First-principles data

ωB97M-V/SMD//B3LYP-D4 run on third intermediate in the aqueous cleavage of the Si-N bond of Si(NH2)(OH)2-N(SiH3)2 (a cluster model of silicon nitride) by HO2⁻ (keeping its O-O bond), 3 further explicit waters, etchant at 1 mol/L, associative path; at this point: adduct finished: Wiberg bond order between the central Si and the leaving N = 0.57, IAO charge on the central Si atom = 1.74 e, IAO charge on the leaving N = -1.32 e
ωB97M-V/SMD//B3LYP-D4 run on the second transition state in the aqueous cleavage of the Si-N bond of Si(OH)3-NH2 (a cluster model of silicon nitride) by HF2⁻, no further explicit waters, etchant at 1 mol/L, associative path; at this point: H transfer finished: Wiberg bond order between the central Si and the leaving N = 0.74, IAO charge on the central Si atom = 1.85 e, IAO charge on the leaving N = -1.05 e
ωB97M-V/SMD//B3LYP-D4 run on third intermediate (INT3) in the aqueous HF cleavage of the Si-N bond of SiF3-NHCH3, a cluster model of SiCN, 3 further explicit waters, etchant at 1 mol/L, associative path; at this point: adduct finished: Wiberg bond order between the central Si and the leaving N = 0.45, IAO charge on the central Si atom = 1.98 e, IAO charge on the leaving N = -0.62 e, Wiberg index of the Si–O bond just formed = 0.40
ωB97M-V/SMD//B3LYP-D4 run on second intermediate in the aqueous cleavage of the Si-N bond of Si(NHSiH3)(OH)2-NHSiH3 (a cluster model of silicon nitride) by F⁻ with NH4⁺, 3 further explicit waters, etchant at 1 mol/L, its parts already together, associative path; at this point: adduct finished: Wiberg bond order between the central Si and the leaving N = 0.41, IAO charge on the central Si atom = 1.84 e, IAO charge on the leaving N = -0.94 e, Wiberg index of the Si–F bond just formed = 0.49
ωB97M-V/SMD//B3LYP-D4 run on fourth transition state in the aqueous cleavage of the Si-N bond of SiF3-N(SiH3)2 (a cluster model of silicon nitride) by water (helped by acetic acid), 3 further explicit waters, etchant at 1 mol/L, associative path; at this point: Si-N breaks finished: Wiberg bond order between the central Si and the leaving N = 0.23, IAO charge on the central Si atom = 2.04 e, IAO charge on the leaving N = -1.14 e
ωB97M-V/SMD//B3LYP-D4 run on first transition state in the aqueous cleavage of the Si-N bond of Si(OSi(OH)3)(OH)2-NHSiH3 (a cluster model of nitride with silica on it) by H2PO4⁻, 3 further explicit waters, etchant at 1 mol/L, associative path; at this point: Si-O forms finished: Wiberg bond order between the central Si and the leaving N = 0.50, IAO charge on the central Si atom = 1.88 e, IAO charge on the leaving N = -0.94 e, Wiberg bond order (WBO) of the forming silicon–oxygen bond = 0.15
ωB97M-V/SMD//B3LYP-D4 run on fifth transition state in the aqueous cleavage of the Si-N bond of Si(NH2)2-NH in the ring Si(NH2)2NH(SiH2NH)3 (a cluster model of silicon nitride) by HF with H3O⁺, 3 further explicit waters, etchant at 1 mol/L, its parts already together, associative path; at this point: Si-N breaks finished: Wiberg bond order between the central Si and the leaving N = 0.08, IAO charge on the central Si atom = 1.82 e, IAO charge on the leaving N = -1.02 e
ωB97M-V/SMD//B3LYP-D4 run on first-formed intermediate en route to Si-N bond rupture when H3PO4 attacks Si(NH2)2(OH)-NHSiH3 (a cluster representing silicon nitride) in water, 6 further explicit waters, etchant at 1 mol/L, associative path; at this point: adduct finished: Wiberg bond order between the central Si and the leaving N = 0.77, IAO charge on the central Si atom = 1.76 e, IAO charge on the leaving N = -1.18 e
ωB97M-V/SMD//B3LYP-D4 run on third intermediate in the aqueous cleavage of the Si-N bond of Si(NHSiH3)F2-NHSiH3 (a cluster model of silicon nitride) by F⁻ with NH4⁺, 3 further explicit waters, etchant at 1 mol/L, its parts already together, associative path; at this point: adduct finished: Wiberg bond order between the central Si and the leaving N = 0.40, IAO charge on the central Si atom = 1.90 e, IAO charge on the leaving N = -0.93 e, Wiberg index of the Si–O bond just formed = 0.42
ωB97M-V/SMD//B3LYP-D4 run on IM2 in H2O-driven scission of the Si–N bond of the SiCN model cluster SiF3–N(CH3)SiH3 in water, 3 further explicit waters, in pure water, associative path; at this point: adduct finished: Wiberg bond order between the central Si and the leaving N = 0.42, IAO charge on the central Si atom = 2.00 e, IAO charge on the leaving N = -0.79 e, Wiberg index of the Si–O bond just formed = 0.73
ωB97M-V/SMD//B3LYP-D4 run on the second transition state in the aqueous cleavage of the Si-N bond of Si(NH2)3-NH2 (a cluster model of silicon nitride) by HF, 1 further explicit water, etchant at 1 mol/L, associative path; at this point: Si-N breaks finished: Wiberg bond order between the central Si and the leaving N = 0.13, IAO charge on the central Si atom = 1.82 e, IAO charge on the leaving N = -0.84 e
ωB97M-V/SMD//B3LYP-D4 run on fourth intermediate in the aqueous cleavage of the Si-N bond of SiF3-NHSi(CH3)3 (a cluster model of SiCN) by water (helped by H3PO4), 3 further explicit waters, etchant at 1 mol/L, associative path; at this point: adduct finished: Wiberg bond order between the central Si and the leaving N = 0.56, IAO charge on the central Si atom = 1.98 e, IAO charge on the leaving N = -0.94 e, Wiberg index of the Si–O bond just formed = 0.74
ωB97M-V/SMD//B3LYP-D4 run on third TS of H3PO4-promoted hydrolytic Si–N bond scission in aqueous Si(NH2)3-NH2 (a molecular model of silicon nitride), 3 further explicit waters, etchant at 1 mol/L, associative path; at this point: H transfer finished: Wiberg bond order between the central Si and the leaving N = 0.63, IAO charge on the central Si atom = 1.75 e, IAO charge on the leaving N = -0.91 e
ωB97M-V/SMD//B3LYP-D4 run on first-formed intermediate en route to Si-N bond rupture when HF attacks Si(NH2)2(OH)-NHSiH3 (a cluster representing silicon nitride) in water, no further explicit waters, etchant at 1 mol/L, associative path; at this point: adduct finished: Wiberg bond order between the central Si and the leaving N = 0.73, IAO charge on the central Si atom = 1.81 e, IAO charge on the leaving N = -1.20 e, Wiberg index of the Si–F bond just formed = 0.47
ωB97M-V/SMD//B3LYP-D4 run on first reaction intermediate as H3O⁺ in aqueous solution hydrolyses the Si-N bond of SiF3-N(SiH3)2 (a Si₃N₄ cluster model), 6 further explicit waters, etchant at 1 mol/L, associative path; at this point: adduct finished: Wiberg bond order between the central Si and the leaving N = 0.77, IAO charge on the central Si atom = 1.96 e, IAO charge on the leaving N = -1.33 e, Wiberg index of the Si–O bond just formed = 0.57
ωB97M-V/SMD//B3LYP-D4 run on fourth TS on the aqueous pathway for H2F3⁻-induced Si–N bond cleavage in the Si(NH2)F2–N(SiH3)2 cluster representing silicon nitride, 3 further explicit waters, etchant at 1 mol/L, associative path; at this point: 2 H transfers finished: Wiberg bond order between the central Si and the leaving N = 0.54, IAO charge on the central Si atom = 1.92 e, IAO charge on the leaving N = -1.21 e
ωB97M-V/SMD//B3LYP-D4 run on second TS in the cleavage of the Si-N bond of Si(NHSiH3)(NH2)2-NHSiH3 by HF2⁻ with NH4⁺ in water (cluster model of Si₃N₄), 3 further explicit waters, etchant at 1 mol/L, its parts already together, associative path; at this point: H transfer finished: Wiberg bond order between the central Si and the leaving N = 0.78, IAO charge on the central Si atom = 1.77 e, IAO charge on the leaving N = -1.17 e
ωB97M-V/SMD//B3LYP-D4 run on second transition state in the aqueous cleavage of the Si-N bond of Si(NH2)F2-N(SiH3)2 (a cluster model of silicon nitride) by HO2⁻ (keeping its O-O bond), 3 further explicit waters, etchant at 1 mol/L, associative path; at this point: 2 H transfers finished: Wiberg bond order between the central Si and the leaving N = 0.75, IAO charge on the central Si atom = 1.89 e, IAO charge on the leaving N = -1.32 e
ωB97M-V/SMD//B3LYP-D4 run on second intermediate minimum along the reaction coordinate for Si–N scission by H3PO4 in the water-solvated silicon nitride model cluster Si(NH2)2(OH)-NHSiH3, 3 further explicit waters, etchant at 1 mol/L, associative path; at this point: adduct finished: Wiberg bond order between the central Si and the leaving N = 0.79, IAO charge on the leaving N = -1.18 e
ωB97M-V/SMD//B3LYP-D4 run on second intermediate in the aqueous cleavage of the Si-N bond of SiF2-NH in the ring SiF2NH(SiH2NH)3 (a cluster model of silicon nitride) by water (helped by H3PO4), 3 further explicit waters, etchant at 1 mol/L, associative path; at this point: adduct finished: Wiberg bond order between the central Si and the leaving N = 0.55, IAO charge on the central Si atom = 1.90 e, IAO charge on the leaving N = -0.97 e, Wiberg index of the Si–O bond just formed = 0.53
ωB97M-V/SMD//B3LYP-D4 run on the third transition state in the aqueous cleavage of the Si-N bond of Si(NHSiH3)(NH2)2-NHSiH3 (a cluster model of silicon nitride) by H3PO4 with H3O⁺, 3 further explicit waters, etchant at 1 mol/L, its parts already together, associative path; at this point: H transfer finished: Wiberg bond order between the central Si and the leaving N = 0.43, IAO charge on the central Si atom = 1.75 e, IAO charge on the leaving N = -0.92 e
ωB97M-V/SMD//B3LYP-D4 run on second intermediate in the aqueous cleavage of the Si-N bond of Si(NH2)(OH)2-N(SiH3)2 (a cluster model of silicon nitride) by OH⁻ with N(CH3)4⁺, 3 further explicit waters, etchant at 1 mol/L, its parts already together, associative path; at this point: adduct finished: Wiberg bond order between the central Si and the leaving N = 0.59, IAO charge on the central Si atom = 1.79 e, IAO charge on the leaving N = -1.32 e
ωB97M-V/SMD//B3LYP-D4 run on first intermediate formed when HF2⁻ cleaves the Si-N bond of SiF3-N(SiH3)2 (a silicon nitride model cluster) in water, 2 further explicit waters, etchant at 1 mol/L, associative path; at this point: adduct finished: Wiberg bond order between the central Si and the leaving N = 0.74, IAO charge on the central Si atom = 1.99 e, IAO charge on the leaving N = -1.33 e
ωB97M-V/SMD//B3LYP-D4 run on intermediate in aqueous H3PO4 cleavage of the Si-N bond of Si(NH2)3-NH2, a Si3N4 cluster model, 1 further explicit water, etchant at 1 mol/L, associative path; at this point: adduct finished: Wiberg bond order between the central Si and the leaving N = 0.44, IAO charge on the central Si atom = 1.74 e, IAO charge on the leaving N = -0.76 e, Wiberg index of the Si–O bond just formed = 0.64